DFT results

Ga₅Hf₂ [#127], (1 0 0) slab, d_slab = 14.0 Å
functional: PBEsol
theoretical band gap: 0.00 eV

CaPS₃ [#12]
functional: HSE06+D3(BJ)
theoretical band gap: 3.62 eV